According to scalar-relativistic ωB97M-V, the Al–Ca pair (neutral atoms, isolated) (lowest electronic state found, head-on collision, vs. center-of-mass energy) (remark: not checked against measurements) has a r_min(E = 1000 eV) of 0.4257 Å and a r_min(E = 3000 eV) of 0.2642 Å.
At the scalar-relativistic PBE0 level, the Mn–Ga pair (neutral atoms, isolated) (lowest electronic state found, head-on collision, vs. center-of-mass energy) (remark: not checked against measurements) shows a r_min(E = 1000 eV) of 0.532 Å and a r_min(E = 3000 eV) of 0.3776 Å.
According to scalar-relativistic CCSD(T), the Ca–Sr pair (neutral atoms, isolated) (lowest electronic state found, head-on collision, vs. center-of-mass energy) (remark: not checked against measurements) has a r_min(E = 1000 eV) of 0.556 Å.
At the scalar-relativistic PBE0 level, an isolated pair of neutral Ge atoms (lowest electronic state found, head-on collision, by centre-of-mass energy) (remark: not checked against measurements) shows a r_min(E = 1 eV) of 1.746 Å, a r_min(E = 3 eV) of 1.653 Å, a r_min(E = 10 eV) of 1.475 Å, a r_min(E = 30 eV) of 1.259 Å, a r_min(E = 100 eV) of 1.005 Å and a r_min(E = 300 eV) of 0.799 Å.
According to scalar-relativistic PBE0, an isolated pair of neutral Ne and I atoms (lowest electronic state found, head-on collision, by centre-of-mass energy) (remark: not checked against measurements) has a r_min(E = 1 eV) of 2.215 Å, a r_min(E = 3 eV) of 1.902 Å, a r_min(E = 10 eV) of 1.550 Å, a r_min(E = 30 eV) of 1.253 Å, a r_min(E = 100 eV) of 0.980 Å and a r_min(E = 300 eV) of 0.745 Å.
According to scalar-relativistic MP2, the K–W pair (neutral atoms, isolated) (lowest electronic state found, head-on collision, vs. center-of-mass energy) (remark: not checked against measurements; lacks spin-orbit coupling, which matters here) has a r_min(E = 3 eV) of 1.983 Å, a r_min(E = 10 eV) of 1.654 Å, a r_min(E = 30 eV) of 1.376 Å and a r_min(E = 100 eV) of 1.080 Å.
At the scalar-relativistic CCSD(T) level, an isolated pair of neutral Mg and Ge atoms (lowest electronic state found, head-on collision, by centre-of-mass energy) (remark: not checked against measurements) shows a r_min(E = 1 eV) of 1.972 Å, a r_min(E = 3 eV) of 1.801 Å, a r_min(E = 10 eV) of 1.515 Å, a r_min(E = 30 eV) of 1.193 Å, a r_min(E = 100 eV) of 0.897 Å and a r_min(E = 300 eV) of 0.680 Å.
At the scalar-relativistic r²SCAN level, the O–Ca pair (neutral atoms, isolated) (lowest electronic state found, head-on collision, vs. center-of-mass energy) (remark: not checked against measurements) shows a r_min(E = 1000 eV) of 0.3544 Å and a r_min(E = 3000 eV) of 0.2174 Å.
According to scalar-relativistic LDA, the Sc–Cr pair (neutral atoms, isolated) (lowest electronic state found, head-on collision, vs. center-of-mass energy) (remark: not checked against measurements) has a r_min(E = 1 eV) of 1.477 Å, a r_min(E = 3 eV) of 1.419 Å, a r_min(E = 10 eV) of 1.289 Å, a r_min(E = 30 eV) of 1.118 Å, a r_min(E = 100 eV) of 0.893 Å and a r_min(E = 300 eV) of 0.689 Å.
According to scalar-relativistic MP2, the C–Zr pair (neutral atoms, isolated) (lowest electronic state found, head-on collision, vs. center-of-mass energy) (remark: not checked against measurements) has a r_min(E = 1 eV) of 1.314 Å, a r_min(E = 3 eV) of 1.272 Å, a r_min(E = 10 eV) of 1.172 Å, a r_min(E = 30 eV) of 1.024 Å, a r_min(E = 300 eV) of 0.604 Å and a r_min(E = 1000 eV) of 0.3971 Å.
According to scalar-relativistic CCSD(T), the Ne–Nb pair (neutral atoms, isolated) (lowest electronic state found, head-on collision, vs. center-of-mass energy) (remark: not checked against measurements) has a r_min(E = 1000 eV) of 0.4707 Å and a r_min(E = 3000 eV) of 0.3072 Å.
According to scalar-relativistic Hartree-Fock, the Sb–W pair (neutral atoms, isolated) (lowest electronic state found, head-on collision, vs. center-of-mass energy) (remark: not checked against measurements) has a r_min(E = 300 eV) of 0.998 Å, a r_min(E = 1000 eV) of 0.746 Å and a r_min(E = 3000 eV) of 0.549 Å.
According to scalar-relativistic CCSD(T), the Cd–Pt pair (neutral atoms, isolated) (lowest electronic state found, head-on collision, vs. center-of-mass energy) (remark: not checked against measurements; lacks spin-orbit coupling, which matters here; less sure, as one determinant describes the pair poorly) has a r_min(E = 1 eV) of 2.033 Å.
According to scalar-relativistic PBE0, the B–Ir pair (neutral atoms, isolated) (lowest electronic state found, head-on collision, vs. center-of-mass energy) (remark: not checked against measurements; lacks spin-orbit coupling, which matters here) has a r_min(E = 1 eV) of 1.319 Å, a r_min(E = 3 eV) of 1.276 Å, a r_min(E = 10 eV) of 1.176 Å, a r_min(E = 30 eV) of 1.027 Å, a r_min(E = 100 eV) of 0.821 Å and a r_min(E = 300 eV) of 0.619 Å.
According to scalar-relativistic PBE0, an isolated pair of neutral B and Ge atoms (lowest electronic state found, head-on collision, by centre-of-mass energy) (remark: not checked against measurements) has a r_min(E = 1 eV) of 1.464 Å, a r_min(E = 3 eV) of 1.382 Å, a r_min(E = 10 eV) of 1.219 Å, a r_min(E = 30 eV) of 0.993 Å, a r_min(E = 100 eV) of 0.727 Å and a r_min(E = 300 eV) of 0.527 Å.
According to scalar-relativistic r²SCAN, the Mn–Ba pair (neutral atoms, isolated) (lowest electronic state found, head-on collision, vs. center-of-mass energy) (remark: not checked against measurements) has a r_min(E = 1000 eV) of 0.620 Å and a r_min(E = 3000 eV) of 0.4454 Å.
At the scalar-relativistic LDA level, the Ba–Hg pair (neutral atoms, isolated) (lowest electronic state found, head-on collision, vs. center-of-mass energy) (remark: not checked against measurements) shows a r_min(E = 1 eV) of 2.562 Å, a r_min(E = 3 eV) of 2.270 Å, a r_min(E = 10 eV) of 1.915 Å, a r_min(E = 30 eV) of 1.609 Å, a r_min(E = 100 eV) of 1.298 Å and a r_min(E = 300 eV) of 1.041 Å.
According to scalar-relativistic PBE0, the Cr–Lu pair (neutral atoms, isolated) (lowest electronic state found, head-on collision, vs. center-of-mass energy) (remark: not checked against measurements) has a r_min(E = 1 eV) of 2.001 Å, a r_min(E = 3 eV) of 1.752 Å, a r_min(E = 10 eV) of 1.512 Å, a r_min(E = 30 eV) of 1.287 Å, a r_min(E = 100 eV) of 1.039 Å and a r_min(E = 300 eV) of 0.830 Å.
At the scalar-relativistic Hartree-Fock level, the Al–K pair (neutral atoms, isolated) (lowest electronic state found, head-on collision, vs. center-of-mass energy) (remark: not checked against measurements) shows a r_min(E = 1 eV) of 2.449 Å, a r_min(E = 3 eV) of 2.060 Å, a r_min(E = 10 eV) of 1.610 Å, a r_min(E = 30 eV) of 1.274 Å, a r_min(E = 100 eV) of 0.945 Å and a r_min(E = 300 eV) of 0.645 Å.
According to scalar-relativistic r²SCAN, the Te–Ba pair (neutral atoms, isolated) (lowest electronic state found, head-on collision, vs. center-of-mass energy) (remark: not checked against measurements) has a r_min(E = 1000 eV) of 0.749 Å and a r_min(E = 3000 eV) of 0.537 Å.
At the scalar-relativistic MP2 level, an isolated pair of neutral Be and Ru atoms (lowest electronic state found, head-on collision, by centre-of-mass energy) (remark: not checked against measurements) shows a r_min(E = 1 eV) of 1.447 Å, a r_min(E = 3 eV) of 1.365 Å, a r_min(E = 10 eV) of 1.201 Å, a r_min(E = 30 eV) of 0.981 Å, a r_min(E = 100 eV) of 0.750 Å and a r_min(E = 300 eV) of 0.542 Å.
According to scalar-relativistic PBE0, an isolated pair of neutral F and Cd atoms (lowest electronic state found, head-on collision, by centre-of-mass energy) (remark: not checked against measurements) has a r_min(E = 1 eV) of 1.554 Å, a r_min(E = 3 eV) of 1.486 Å, a r_min(E = 10 eV) of 1.346 Å, a r_min(E = 30 eV) of 1.161 Å, a r_min(E = 100 eV) of 0.912 Å and a r_min(E = 300 eV) of 0.686 Å.
At the scalar-relativistic r²SCAN level, an isolated neutral N–N atom pair (lowest electronic state found, head-on collision, vs. center-of-mass energy) (remark: not checked against measurements) shows a r_min(E = 1000 eV) of 0.2187 Å and a r_min(E = 3000 eV) of 0.1189 Å.
According to scalar-relativistic LDA, an isolated pair of neutral S and Sr atoms (lowest electronic state found, head-on collision, by centre-of-mass energy) (remark: not checked against measurements) has a r_min(E = 1 eV) of 1.806 Å, a r_min(E = 3 eV) of 1.736 Å, a r_min(E = 10 eV) of 1.574 Å, a r_min(E = 30 eV) of 1.325 Å, a r_min(E = 100 eV) of 1.043 Å and a r_min(E = 300 eV) of 0.777 Å.
According to scalar-relativistic CCSD(T), the Ca–Cd pair (neutral atoms, isolated) (lowest electronic state found, head-on collision, vs. center-of-mass energy) (remark: not checked against measurements) has a r_min(E = 1 eV) of 2.623 Å, a r_min(E = 3 eV) of 2.239 Å, a r_min(E = 10 eV) of 1.780 Å, a r_min(E = 30 eV) of 1.420 Å, a r_min(E = 100 eV) of 1.087 Å and a r_min(E = 300 eV) of 0.827 Å.
At the scalar-relativistic Hartree-Fock level, the Sr–Hg pair (neutral atoms, isolated) (lowest electronic state found, head-on collision, vs. center-of-mass energy) (remark: not checked against measurements) shows a r_min(E = 1000 eV) of 0.725 Å and a r_min(E = 3000 eV) of 0.527 Å.
According to scalar-relativistic r²SCAN, an isolated pair of neutral Zn and Rh atoms (lowest electronic state found, head-on collision, by centre-of-mass energy) (remark: not checked against measurements) has a r_min(E = 1 eV) of 1.862 Å, a r_min(E = 3 eV) of 1.749 Å, a r_min(E = 10 eV) of 1.552 Å, a r_min(E = 30 eV) of 1.329 Å, a r_min(E = 100 eV) of 1.069 Å and a r_min(E = 300 eV) of 0.834 Å.
At the scalar-relativistic CCSD(T) level, the Sn–Hg pair (neutral atoms, isolated) (lowest electronic state found, head-on collision, vs. center-of-mass energy) (remark: not checked against measurements) shows a r_min(E = 1 eV) of 2.239 Å, a r_min(E = 3 eV) of 2.062 Å, a r_min(E = 10 eV) of 1.815 Å, a r_min(E = 30 eV) of 1.565 Å, a r_min(E = 100 eV) of 1.286 Å and a r_min(E = 300 eV) of 1.028 Å.
According to scalar-relativistic MP2, the Al–Ta pair (neutral atoms, isolated) (lowest electronic state found, head-on collision, vs. center-of-mass energy) (remark: not checked against measurements; lacks spin-orbit coupling, which matters here; less sure, as one determinant describes the pair poorly) has a r_min(E = 1 eV) of 1.953 Å and a r_min(E = 3 eV) of 1.813 Å.
According to scalar-relativistic Hartree-Fock, an isolated neutral Mo–Mo atom pair (lowest electronic state found, head-on collision, vs. center-of-mass energy) (remark: not checked against measurements) has a r_min(E = 3 eV) of 1.966 Å, a r_min(E = 10 eV) of 1.604 Å, a r_min(E = 30 eV) of 1.362 Å, a r_min(E = 100 eV) of 1.120 Å, a r_min(E = 300 eV) of 0.906 Å and a r_min(E = 1000 eV) of 0.672 Å.
At the scalar-relativistic MP2 level, the Y–Pt pair (neutral atoms, isolated) (lowest electronic state found, head-on collision, vs. center-of-mass energy) (remark: not checked against measurements) shows a r_min(E = 300 eV) of 0.953 Å.
According to scalar-relativistic LDA, the Y–La pair (neutral atoms, isolated) (lowest electronic state found, head-on collision, vs. center-of-mass energy) (remark: not checked against measurements) has a r_min(E = 1 eV) of 2.013 Å, a r_min(E = 3 eV) of 1.932 Å, a r_min(E = 10 eV) of 1.764 Å, a r_min(E = 30 eV) of 1.531 Å, a r_min(E = 100 eV) of 1.240 Å and a r_min(E = 300 eV) of 0.964 Å.